Formula; Space group; Case; Method; Segregation energy per H atom from the bulk to the relaxed fracture surface (negative for an embrittler) [eV]; Relative shift of the relaxed separation work from the pure-crystal value [%]
Cu; Fm-3m; cleavage through a sheet of interstitial H in the (111) plane, 4.52 H per nm² or 1 per 4 primitive cells of the plane, neutral cell, cut between atomic planes 2.06 Å apart; PBEsol on rescaled r2SCAN geometries; -0.70; -15.4